DFT results

(101) surface of α-cristobalite SiO₂ with 4.9 Si–H bonds per nm², reaction Si-H* + MoOCl4 → Si-(MoOCl4·H)*, lateral cell area 1.63 nm², under 10 Pa of gas
functional: transition-state theory on ωB97M-V//r2SCAN+rVV10
remark: r2SCAN+rVV10 missed its lab check on sticking probabilities; the product can fall back, so it assumes a further step that takes 1 s; with estimated vibrations
log10(r_net / s⁻¹) per site at 150 °C, competing reactions neglected: -13.2
log10(r_net / s⁻¹) per site at 250 °C, competing reactions neglected: -10.9
log10(r_net / s⁻¹) per site at 350 °C, competing reactions neglected: -9.3
log10(r_net / s⁻¹) per site at 450 °C, competing reactions neglected: -9.1